Simulation summary

A surface O atom (bonded to 2 Zr, and to Hf of the adsorbate; 0.1 Å above the adsorbate-free surface's top heavy atom) beside intact adsorbed Hf(NEtMe)4 on clean monoclinic ZrO2(-111) surface (areal coverage of 0.75 per square nanometer) was studied in PBEsol ΔSCF on r2SCAN+rVV10 geometries (remark: its lab check passed, but had no case like this), where its core-level O 1s binding energy (from the vacuum level of the adsorbate-free surface, calibrated to one measured line) equals 534.77 eV and its core-level O 1s binding-energy shift (relative to the substrate's own line) equals -0.57 eV.
Within HSE06 ΔSCF on r2SCAN+rVV10 geometries, an O atom (in C4H10O3P; bonded to H and P; donating an H bond to O) of reacted BuPO3H2 (split into C4H10O3P (on Hf) and H (on O)) on monoclinic HfO2(-111) hydroxylated to 2.3 bridged and 2.3 terminal OH groups/nm² (areal coverage of 0.76 per square nanometer) (remark: its lab check passed, but had no case like this; other products may be lower) is found to have a core-level O 1s binding energy (from the vacuum level of the adsorbate-free surface, calibrated to one measured line) of 537.81 eV and a core-level O 1s binding-energy shift (relative to the substrate's own line) of 2.62 eV.
A surface O atom (bonded to Si, and to Si of the adsorbate; 0.3 Å below the adsorbate-free surface's top heavy atom) beside the adsorbed product of the step O-SiMe3* + SiH2Cl2 → O-SiH2Cl* + SiMe3Cl (earlier: SiMe3(NMe2) binds at O-H and loses NMe2 as HNMe2) on hydroxylated α-cristobalite SiO2(101) (single silanols, 4.9 OH/nm²) (areal coverage of 0.61 per square nanometer) was studied in HSE06 ΔSCF on r2SCAN+rVV10 geometries (remark: its lab check passed, but had no case like this; the product may have lower forms), where its core-level O 1s binding energy (from the vacuum level of the adsorbate-free surface, calibrated to one measured line) equals 538.17 eV and its core-level O 1s binding-energy shift (relative to the substrate's own line) equals 0.21 eV.
Within r2SCAN ΔSCF on r2SCAN+rVV10 geometries, an O atom (bonded to C; the lower in binding energy of 2 such; one of 3 alike) of gaseous pentacarbonyliron (Fe(CO)5) (free molecule) is found to have a core-level O 1s binding energy (from the vacuum level, calibrated to one measured line) of 539.90 eV, a core-level O 1s binding-energy shift (relative to O bonded to 2 H in gaseous H2O) of 0.00 eV, an initial-state part of the O 1s shift (relative to O bonded to 2 H in gaseous H2O) of 2.37 eV and a final-state (screening) part of the O 1s shift (relative to O bonded to 2 H in gaseous H2O) of -2.37 eV.
A surface O atom (bonded to Ga, Zn and In, and to Mg of the adsorbate; 2.0 Å below the adsorbate-free surface's top heavy atom) beside reacted MgCp2 (split into C5H5Mg (on O and Zn) and C5H5 (on In)) on bare, unpassivated amorphous InGaZnO4 (areal coverage of 0.86 per square nanometer) was studied in r2SCAN ΔSCF on r2SCAN+rVV10 geometries (remark: its lab check passed, but had no case like this; one small patch, and a learned potential made the glass; other products may be lower), where its core-level O 1s binding energy (from the vacuum level of the adsorbate-free surface, calibrated to one measured line) equals 536.33 eV, its core-level O 1s binding-energy shift (relative to the substrate's own line) equals 0.29 eV, its initial-state part of the O 1s shift (relative to the substrate's own line) equals 0.18 eV and its final-state (screening) part of the O 1s shift (relative to the substrate's own line) equals 0.11 eV.
A surface O atom (bonded to Ir, and to W of the adsorbate; 0.8 Å above the adsorbate-free surface's top heavy atom) beside intact adsorbed WCl5 on Ir(111), with a quarter layer of O in fcc hollows (2×2) (coverage 0.98 per nm²) was studied in r2SCAN ΔSCF on r2SCAN+rVV10 geometries (remark: its lab check passed, but had no case like this; a bond of the surface opens), where its core-level O 1s binding energy (from the Fermi level, calibrated to one measured line) equals 530.67 eV.
the clean MgO(100) surface was studied in HSE06 ΔSCF on r2SCAN+rVV10 geometries, where its core-level O 1s binding energy (interior line, about 2 Å deep, from the vacuum level, calibrated to one measured line) equals 533.69 eV.
Within PBEsol ΔSCF on r2SCAN+rVV10 geometries, an O atom (in OH; bonded to H, and to Ti of the surface; donating an H bond to O) of reacted MeSO3H (split into CH3O2S (on Ti) and OH (on Ti)) on clean TiN(100) surface (areal coverage of 0.86 per square nanometer) (remark: its lab check passed, but had no case like this; other products may be lower) is found to have a core-level O 1s binding energy (from the Fermi level, calibrated to one measured line) of 530.81 eV.
The mean line of the regular O atoms inside the bixbyite In2O3 in a stack of bixbyite-In2O3(001)/a-Al2O3 heterostructure was studied in HSE06 ΔSCF (remark: one small model of the interface), where its core-level O 1s binding energy (from the valence band maximum of bixbyite In2O3, calibrated to one measured line) equals 527.18 eV.
Within r2SCAN ΔSCF, the mean line of the regular O atoms 3 to 5.5 Å from the metal in the amorphous Al2O3 in a stack of amorphous Al2O3 between TaN(001) electrodes with 4.8 more O per nm² (remark: one small model of the interface; the stack has a lower, rebuilt form; the oxide's binding energies are probably too high) is found to have a core-level O 1s binding energy (from the Fermi level, calibrated to one measured line) of 532.05 eV.
An O atom (in C9H9O3Ru; bonded to C) of the adsorbed product of the step Ru(dmbd)(CO)3 → C9H9O3Ru* + H* (Ru(dmbd)(CO)3 dissociates at a C-H bond of one of the diene's methyls; dmbd = 2,3-dimethylbutadiene) on Ru(0001) slab with an ordered (2×2) overlayer of O adatoms in threefold hcp positions (¼ monolayer) (areal coverage of 0.99 per square nanometer) was studied in PBEsol ΔSCF on r2SCAN+rVV10 geometries (remark: its lab check passed, but had no case like this; the product may have lower forms), where its core-level O 1s binding energy (from the Fermi level, calibrated to one measured line) equals 533.15 eV.
A surface O atom (bonded to H and Al, and to Sn of the adsorbate; donating 2 H bonds to O; 0.4 Å above the adsorbate-free surface's top heavy atom) beside intact adsorbed SnBr4 on (0001)-oriented α-Al2O3 with its surface hydroxylated to 15.3 bridging OH per nm² (areal coverage of 0.73 per square nanometer) was studied in PBEsol ΔSCF on r2SCAN+rVV10 geometries (remark: its lab check passed, but had no case like this; a bond of the surface opens), where its core-level O 1s binding energy (from the vacuum level of the adsorbate-free surface, calibrated to one measured line) equals 536.35 eV and its core-level O 1s binding-energy shift (relative to the substrate's own line) equals 2.01 eV.
Within RPBE ΔSCF on r2SCAN+rVV10 geometries, an O atom (bonded to C, and to Al of the surface; one of 2 alike) of intact adsorbed CO2 on clean NiAl(110) surface (areal coverage of 1.08 per square nanometer) (remark: its lab check passed, but had no case like this; at best metastable, as a reacted form is lower) is found to have a core-level O 1s binding energy (from the Fermi level, calibrated to one measured line) of 531.07 eV.
An O atom (bonded to C and Hf, and to Mo of the surface; one of 3 alike) of intact adsorbed Hf(OMe)4 on uncovered (110) face of molybdenum (areal coverage of 0.89 per square nanometer) was studied in RPBE ΔSCF on r2SCAN+rVV10 geometries (remark: its lab check passed, but had no case like this), where its core-level O 1s binding energy (from the Fermi level, calibrated to one measured line) equals 531.56 eV.
Within HSE06 ΔSCF on r2SCAN+rVV10 geometries, a surface O atom (bonded to 3 Ta; 2.8 Å below the surface's top heavy atom) of amorphous Ta2O5 bearing 4.7 OH groups per square nanometer (remark: its lab check passed, but had no case like this; one small patch, and a learned potential made the glass; the surface is metastable, as it has a lower form) is found to have a core-level O 1s binding energy (from the vacuum level, calibrated to one measured line) of 535.69 eV and a core-level O 1s binding-energy shift (relative to the substrate's own line) of 0.37 eV.
Within RPBE ΔSCF on r2SCAN+rVV10 geometries, an O atom (in OH; bonded to H, and to Si of the surface) of reacted CF3COOH (split into OH (on Si) and C2F3O (on Ni and Si)) on bare Pnma-NiSi(010) (shortest cell edge along b) (areal coverage of 0.89 per square nanometer) (remark: its lab check passed, but had no case like this; the thin slab distorts; the surface is metastable, as it has a lower form; other products may be lower) is found to have a core-level O 1s binding energy (from the Fermi level, calibrated to one measured line) of 531.26 eV.
An O atom (bonded to 4 Al at 1.87 to 2.05 Å; 3.7 Å into the amorphous Al2O3 from the electrode's outer plane) in a stack of amorphous Al2O3 sandwiched between two W(110) electrodes was studied in PBEsol ΔSCF on r2SCAN geometries (remark: atoms' shifts narrowly missed their lab check; one small model of the interface; the stack has a lower, rebuilt form; the oxide's binding energies are probably too high), where its core-level O 1s binding energy (from the Fermi level, calibrated to one measured line) equals 532.19 eV.
Within RPBE ΔSCF on r2SCAN+rVV10 geometries, an O atom (in OS; bonded to S, and to Cu of the surface) of reacted SOCl2 (split into OS (on Cu) and 2 × Cl (on Cu)) on uncovered (111) face of copper (areal coverage of 1.14 per square nanometer) (remark: other products may be lower) is found to have a core-level O 1s binding energy (from the Fermi level, calibrated to one measured line) of 529.51 eV.
Within PBEsol ΔSCF on HSE06+D3(BJ) geometries, the mean line of the regular O atoms inside the amorphous HfO2 in a stack of monolayer MoS2 capped with amorphous HfO2 (remark: one small model of the interface) is found to have a core-level O 1s binding energy (from the valence band maximum of monolayer MoS2, calibrated to one measured line) of 529.02 eV.
Within PBEsol ΔSCF on r2SCAN geometries, an O atom (bonded to 1 Al at 1.82 Å, 2 Ti at 1.99 to 2.23 Å and 1 Hf at 2.08 Å; 1.0 Å outside the electrode's outer plane) in a stack of Ti3AlC(001)/amorphous HfO2/Ti3AlC(001) (remark: atoms' shifts narrowly missed their lab check; one small model of the interface; the stack's own moments are left out; the oxide's binding energies are probably too high) is found to have a core-level O 1s binding energy (from the Fermi level, calibrated to one measured line) of 531.21 eV.
Within r2SCAN ΔSCF on HSE06 geometries, the mean line of the regular O atoms inside the amorphous HfO2 in a stack of (110) GaAs capped with HfO2 (remark: one small model of the interface) is found to have a core-level O 1s binding energy (from the valence band maximum of GaAs, calibrated to one measured line) of 530.95 eV.
Within PBEsol ΔSCF on r2SCAN+rVV10 geometries, an O atom (bonded to 2 Si of the surface) of reacted H2O2 (split into H2O (with no bond to the surface) and O (on Si)) on Si(111), with one CH3 on each top Si atom (coverage 0.87 per nm²) (remark: other products may be lower) is found to have a core-level O 1s binding energy (from the vacuum level of the adsorbate-free surface, calibrated to one measured line) of 534.90 eV.
An O atom (bonded to 3 Hf at 2.08 to 2.23 Å; 2.3 Å from the defect's centre; 3.6 Å into the monoclinic HfO2(010) from the electrode's outer plane) at H on O's site (1.8 Å into the monoclinic HfO2(010) from the electrode's outer plane) in a stack of monoclinic HfO2(010) between TiN(001) electrodes was studied in r2SCAN ΔSCF (remark: atoms' shifts narrowly missed their lab check; one small model of the interface; the stack has a lower, rebuilt form; the oxide's binding energies are probably too high), where its core-level O 1s binding energy (from the Fermi level, calibrated to one measured line) equals 531.14 eV.
An O atom (in CO; bonded to C) of reacted Cr(CO)6 (split into C5CrO5 (on Al and Ru) and CO (on Al and Ru)) on clean RuAl(110) surface (areal coverage of 1.00 per square nanometer) was studied in RPBE ΔSCF on r2SCAN+rVV10 geometries (remark: its lab check passed, but had no case like this; other products may be lower), where its core-level O 1s binding energy (from the Fermi level, calibrated to one measured line) equals 530.73 eV.